Crystal  System  Method  Remark  Result
CCHCHCHO + O → CCHCCHO + OH reaction with all species adsorbed on Mo(321)  -  harmonic transition-state theory on optB88-vdW//rev-vdW-DF2  the same calculation in rev-vdW-DF2 missed its lab check on barriers  log10 of the site-normalized forward rate constant in s⁻¹ at unit coverages, 200 °C -4.1; log10 of the site-normalized forward rate constant in s⁻¹ at unit coverages, 300 °C -1.1; log10 of the site-normalized forward rate constant in s⁻¹ at unit coverages, 400 °C 1.0; log10 of the reverse reaction rate per site in s⁻¹ at unit coverages and 300 °C 1.1
decomposition SiH2F* → SiH2* + F* over Si-terminated PtSi(011), indexed with b < a < c  -  harmonic transition-state theory on r2SCAN+rVV10//rev-vdW-DF2  the same calculation in rev-vdW-DF2 missed its lab check on barriers  lg(k_fwd/s⁻¹) at 200 °C 5.5; lg(k_fwd/s⁻¹) at 300 °C 6.6; lg(k_fwd/s⁻¹) at 400 °C 7.4; log10 of the reverse reaction rate per site in s⁻¹ at unit coverages and 300 °C 2.9
the reaction H2O* → OH* + H* on Ru(10-15) precovered with 8.9 O per nm²  1.35 nm² cell  harmonic transition-state theory on RPBE//rev-vdW-DF2  the layer rearranges into a higher form than its reference, and a lower one may exist; the search may have missed a lower arrangement of the layer  lg(k_fwd/s⁻¹) at 200 °C -1.6; lg(k_fwd/s⁻¹) at 300 °C 1.1; lg(k_fwd/s⁻¹) at 400 °C 2.9; log10 of the reverse reaction rate per site in s⁻¹ at unit coverages and 300 °C 5.3; log10 of the reactive sticking probability at 300 °C, assuming no blocking by the layer -12.1
reaction H2* → 2 H* on Al-terminated θ-CuAl2(001)  -  harmonic transition-state theory on r2SCAN+rVV10//rev-vdW-DF2  the same calculation in rev-vdW-DF2 missed its lab check on barriers  lg(k_fwd/s⁻¹) at 200 °C 4.7; lg(k_fwd/s⁻¹) at 300 °C 5.5; lg(k_fwd/s⁻¹) at 400 °C 6.1; log10 of the reverse reaction rate per site in s⁻¹ at unit coverages and 300 °C 7.6; log10 of the reaction probability per gas-surface collision at 300 °C -5.8
CH2NC* decomposition to CH2* and CN* over the N-terminated (10-11) facet of epsilon-TaN  -  harmonic transition-state theory on RPBE//rev-vdW-DF2  -  lg(k_fwd/s⁻¹) at 200 °C 3.3; lg(k_fwd/s⁻¹) at 300 °C 5.1; lg(k_fwd/s⁻¹) at 400 °C 6.3; log10 of the reverse reaction rate per site in s⁻¹ at unit coverages and 300 °C -3.4
splitting of chemisorbed SiHI3 into adsorbed SiI3 and a hydrogen adatom on Si-terminated Mo3Si(110)  -  harmonic transition-state theory on rev-vdW-DF2  this method missed its lab check on barriers; it probably has a faster way to split; only an estimate, as no saddle converged  lg(k_fwd/s⁻¹) at 200 °C 4.3; lg(k_fwd/s⁻¹) at 300 °C 5.8; lg(k_fwd/s⁻¹) at 400 °C 6.9; log10 of the reverse reaction rate per site in s⁻¹ at unit coverages and 300 °C 4.7; log10 of the reaction probability per gas-surface collision at 300 °C 0.0
formation of CHCCH* and CH* from CHC(CH)CH* on (10-11)-oriented hexagonal MoSi2 with a terminating Si layer  -  harmonic transition-state theory on RPBE//rev-vdW-DF2  the surface itself rearranges  lg(k_fwd/s⁻¹) at 200 °C -0.4; lg(k_fwd/s⁻¹) at 300 °C 2.1; lg(k_fwd/s⁻¹) at 400 °C 3.8; log10 of the reverse reaction rate per site in s⁻¹ at unit coverages and 300 °C 0.1
reaction Ir(hfac)(CO)* → Ir(hfac)* + CO* on Ir(111)  hfac: hexafluoroacetylacetonate  harmonic transition-state theory on optB88-vdW//rev-vdW-DF2  the same calculation in rev-vdW-DF2 missed its lab check on barriers  lg(k_fwd/s⁻¹) at 200 °C 8.5; lg(k_fwd/s⁻¹) at 300 °C 9.4; lg(k_fwd/s⁻¹) at 400 °C 10.0; log10 of the reverse reaction rate per site in s⁻¹ at unit coverages and 300 °C 7.8
the reaction AlHI2* → AlI2* + H* on Al/Co-terminated CoAl(110)  -  harmonic transition-state theory on rev-vdW-DF2  this method missed its lab check on barriers; an adsorbate has partly split; only an estimate, as no saddle converged  lg(k_fwd/s⁻¹) at 200 °C 8.2; lg(k_fwd/s⁻¹) at 300 °C 8.9; lg(k_fwd/s⁻¹) at 400 °C 9.4
*Ta(CH3)Cl4 → *TaCl4 + *CH3 on the Al-terminated (110) facet of Al3Ta  -  harmonic transition-state theory on optB88-vdW//rev-vdW-DF2  the same calculation in rev-vdW-DF2 missed its lab check on barriers  lg(k_fwd/s⁻¹) at 200 °C 7.4; lg(k_fwd/s⁻¹) at 300 °C 8.1; lg(k_fwd/s⁻¹) at 400 °C 8.6
decomposition of adsorbed CNC(CH2)NC to adsorbed CNCNC and adsorbed CH2 on the Ni(111) surface  -  harmonic transition-state theory on rev-vdW-DF2  this method missed its lab check on barriers  lg(k_fwd/s⁻¹) at 200 °C -5.6; lg(k_fwd/s⁻¹) at 300 °C -2.4; lg(k_fwd/s⁻¹) at 400 °C -0.2; log10 of the reverse reaction rate per site in s⁻¹ at unit coverages and 300 °C 9.4
the reaction Al(N(CH3)2)3F* → Al(N(CH3)2)2F* + N(CH3)2* on Al/Rh-terminated RhAl(110)  -  harmonic transition-state theory on rev-vdW-DF2  this method missed its lab check on barriers; DFT didn't follow the whole path  lg(k_fwd/s⁻¹) at 200 °C 7.9; lg(k_fwd/s⁻¹) at 300 °C 8.7; lg(k_fwd/s⁻¹) at 400 °C 9.3; log10 of the reverse reaction rate per site in s⁻¹ at unit coverages and 300 °C 3.7
NCHO(ads) → NCO(ads) + H(ads) on the Cu(111) surface  -  harmonic transition-state theory on rev-vdW-DF2  this method missed its lab check on barriers  lg(k_fwd/s⁻¹) at 200 °C 4.6; lg(k_fwd/s⁻¹) at 300 °C 6.2; lg(k_fwd/s⁻¹) at 400 °C 7.4; log10 of the reverse reaction rate per site in s⁻¹ at unit coverages and 300 °C 0.5
HI(ads) → H(ads) + I(ads) on δ-Ni2Si(100) (Ni-terminated, cell axes b < a < c)  -  harmonic transition-state theory on RPBE//rev-vdW-DF2  the saddle is mainly another motion than the bond's breaking  lg(k_fwd/s⁻¹) at 200 °C 11.5; lg(k_fwd/s⁻¹) at 300 °C 11.6; lg(k_fwd/s⁻¹) at 400 °C 11.7; log10 of the reverse reaction rate per site in s⁻¹ at unit coverages and 300 °C 0.5; log10 of the reaction probability per gas-surface collision at 300 °C -0.6
the reaction SiN(CH3)2* → N(CH3)2* + Si* on Si-terminated ZrSi2(021) (axes c < a < b)  -  harmonic transition-state theory on RPBE//rev-vdW-DF2  -  lg(k_fwd/s⁻¹) at 200 °C -1.0; lg(k_fwd/s⁻¹) at 300 °C 1.2; lg(k_fwd/s⁻¹) at 400 °C 2.7; log10 of the reverse reaction rate per site in s⁻¹ at unit coverages and 300 °C 3.1
CH3OH* dissociation to CH2OH* + H* on Cl/Rh(111) with 7.0 Cl atoms/nm²  slab cell with a surface area of 1.01 nm²  harmonic transition-state theory on optB88-vdW//rev-vdW-DF2  the same calculation in rev-vdW-DF2 missed its lab check on clean surfaces' barriers  lg(k_fwd/s⁻¹) at 200 °C 2.8; lg(k_fwd/s⁻¹) at 300 °C 4.5; lg(k_fwd/s⁻¹) at 400 °C 5.7; log10 of the reverse reaction rate per site in s⁻¹ at unit coverages and 300 °C 9.0; log10 of the reactive sticking probability at 300 °C, assuming no blocking by the layer -8.5
splitting of chemisorbed Ti(CH3)2 into adsorbed Ti(CH2)(CH3) and a hydrogen adatom on Al-terminated Al3Ti(110)  -  harmonic transition-state theory on optB88-vdW//rev-vdW-DF2  the same calculation in rev-vdW-DF2 missed its lab check on barriers; the barrier may be too low, as DFT didn't follow the whole path  lg(k_fwd/s⁻¹) at 200 °C 5.8; lg(k_fwd/s⁻¹) at 300 °C 7.0; lg(k_fwd/s⁻¹) at 400 °C 7.9; log10 of the reverse reaction rate per site in s⁻¹ at unit coverages and 300 °C 9.0
reaction Ni(tmeda)Cl2* → Ni(CH3N(CH3)CH2CHN(CH3)CH3)Cl2* + H* on Al/Ni-terminated NiAl(110) precovered with 12.2 Al per nm²  1.64 nm² cell, tmeda: tetramethylethylenediamine  harmonic transition-state theory on RPBE//rev-vdW-DF2  an adsorbed state may be short-lived; it may split as it lands; the surface itself rearranges; only an estimate, as no saddle converged; may be too fast, as any rise to the separated fragments isn't counted; may be bound too weakly, as this method favours another spin  lg(k_fwd/s⁻¹) at 200 °C 3.1; lg(k_fwd/s⁻¹) at 300 °C 5.0; lg(k_fwd/s⁻¹) at 400 °C 6.3
formation of HCHO* and an adsorbed hydrogen atom from CH2OH* on silicon-terminated C49-type TiSi2(021) (Miller indices for a < c < b)  -  harmonic transition-state theory on r2SCAN+rVV10//rev-vdW-DF2  the same calculation in rev-vdW-DF2 missed its lab check on barriers  lg(k_fwd/s⁻¹) at 200 °C 6.6; lg(k_fwd/s⁻¹) at 300 °C 7.7; lg(k_fwd/s⁻¹) at 400 °C 8.5
reaction WH2(cyclo[CCHCHCHCH])(Cp)* → WH2(Cp)* + cyclo[CCHCHCHCH]* on W(110)  -  harmonic transition-state theory on rev-vdW-DF2  this method missed its lab check on barriers  lg(k_fwd/s⁻¹) at 200 °C 1.9; lg(k_fwd/s⁻¹) at 300 °C 3.9; lg(k_fwd/s⁻¹) at 400 °C 5.4; log10 of the reverse reaction rate per site in s⁻¹ at unit coverages and 300 °C 5.3
AlH(CH3)2Cl(ads) → AlH(CH3)2(ads) + Cl(ads) on IrAl(110) with mixed Al/Ir termination  -  harmonic transition-state theory on RPBE//rev-vdW-DF2  a bond is so stretched that an adsorbate may be little more than its pieces  lg(k_fwd/s⁻¹) at 200 °C 9.0; lg(k_fwd/s⁻¹) at 300 °C 9.7; lg(k_fwd/s⁻¹) at 400 °C 10.2; log10 of the reverse reaction rate per site in s⁻¹ at unit coverages and 300 °C 8.7
the reaction CH3N* → CH3* + N* on Al-terminated RuAl(100)  -  harmonic transition-state theory on RPBE//rev-vdW-DF2  -  lg(k_fwd/s⁻¹) at 200 °C -4.3; lg(k_fwd/s⁻¹) at 300 °C -1.1; lg(k_fwd/s⁻¹) at 400 °C 1.1; log10 of the reverse reaction rate per site in s⁻¹ at unit coverages and 300 °C -7.3